Calculated properties

Task: estimate the r2SCAN result for In4SiO8 in C2/m (16 GPa).
Answer: average volume per atom 11.3 Å³/atom